{"formula": "β-phase Si3N4 (0001) surface with areal densities of 6.0 NH2/nm² and 6.0 NH/nm²", "case": "band of the antisymmetric N-C stretch of CH3 bonded to N (one mode per cell) at the reacting site after the step N-H* + SiMe2(NMe2)2 → N-SiMe2(NMe2)* + HNMe2, simulation cell of 1.5 nm²", "xc": "DFT (PBEsol)", "remark": "not checked against measurements; the product may have lower forms; rough, from few k-points", "per-cell infrared absorption intensity summed over x and y in the surface plane [km/mol]": 51}
{"formula": "H-terminated Si(110) (apart from the reaction site)", "case": "band of the rock of CH3 bonded to Ga (the 2nd highest in wavenumber of 3 such; 2 modes per cell) at the reacting site after the step Ga(CH3)3(g) → Ga(CH3)2* + CH3* (at two bonded surface atoms (bare Si and bare Si)), simulation cell of 1.3 nm²", "xc": "rev-vdW-DF2", "remark": "not checked against measurements; the product may have lower forms", "IR intensity per cell from the dynamic dipole normal to the surface [km/mol]": 1.5}
{"formula": "alpha-cristobalite SiO2 (101) surface carrying 4.9 × 10¹⁴ single silanols/cm²", "case": "band of the bend of OH bonded to Si (mixed with the Si-O stretch of OH bonded to Hf and Si; motion of the slab's own bonds; one mode per cell) at the reacting site after the step O-Hf(OMe)3* + H2S → O-Hf(OMe)2(SH)* + MeOH (earlier: Hf(OMe)4 monomer binds at O-H and loses OMe as MeOH), simulation cell of 1.6 nm²", "xc": "DFT (PBEsol)", "remark": "not checked against measurements; the product may have lower forms; less sure, as it couples to atoms that were held", "IR intensity per cell from the dynamic dipole normal to the surface [km/mol]": 86}
{"formula": "amorphous InGaZnO4 with 6.9 OH/nm²", "case": "band of the skeletal bend at N bonded to two C and Si (mixed with the torsion of CH3 bonded to C; skeletal bend at CH2 bonded to C and N; the lower in wavenumber of 2 such; one mode per cell) at the reacting site before the step O-H* + O-SiH2(NEt2)* → (O)2SiH2* + HNEt2 (earlier: SiH2(NEt2)2 binds at O-H and loses NEt2 as HNEt2), simulation cell of 1.2 nm²", "xc": "DFT (PBEsol)", "remark": "not checked against measurements; one small patch, and a learned potential made the glass; rough, from few k-points", "per-cell infrared absorption intensity summed over x and y in the surface plane [km/mol]": 3.5}
{"formula": "adsorbate-free Ru(0001)", "case": "band of the skeletal bend at N bonded to two C and two Ru (mixed with the rock of CH3 bonded to N; the higher in wavenumber of 2 such; one mode per cell) at the reacting site after the step Ta(NMe2)5 → Ta(NMe2)4* + NMe2*, simulation cell of 1.0 nm²", "xc": "r2SCAN+rVV10", "remark": "not checked against measurements; the product may have lower forms", "IR intensity per cell from the dynamic dipole normal to the surface [km/mol]": 0.0}
{"formula": "hydrogen-terminated Si0.5Ge0.5(100) (2×1 reconstruction, one hydrogen atom at each end of every dimer)", "case": "band of the Ge-H stretch of GeH bonded to three Si (one mode per cell) at the reacting site before the step Si-H* + Hf(NEtMe)4 → Si-Hf(NEtMe)3* + HNEtMe, simulation cell of 1.2 nm²", "xc": "DFT (PBEsol)", "remark": "not checked against measurements; one random arrangement of the alloy", "IR intensity per cell from the dynamic dipole normal to the surface [km/mol]": 27}
{"formula": "H–Ge(100)(2×1) with one Ge–H bond per dimer atom", "case": "band of the N-C stretch of CH3 bonded to N (mixed with the C-C stretch of CH3 bonded to C; rock of CH3 bonded to C; one mode per cell) at the reacting site after the step Ge-H* + Hf(NEtMe)4 → Ge-NEtMe* + HfH(NEtMe)3, simulation cell of 1.3 nm²", "xc": "rev-vdW-DF2", "remark": "not checked against measurements; the product may have lower forms", "IR intensity per cell from the dynamic dipole normal to the surface [km/mol]": 9.9}
{"formula": "amorphous HfO2 with 6.7 OH per nm²", "case": "band of the antisymmetric C-H stretch of CH3 bonded to Si (6 modes per cell) at the reacting site after the step O-H* + SiMe3(NMe2) → O-SiMe3* + HNMe2, 1.2 nm² cell", "xc": "DFT (PBEsol)", "remark": "not checked against measurements; one small patch, and a learned potential made the glass; the product may have lower forms", "IR intensity per cell from the dynamic dipole normal to the surface [km/mol]": 23}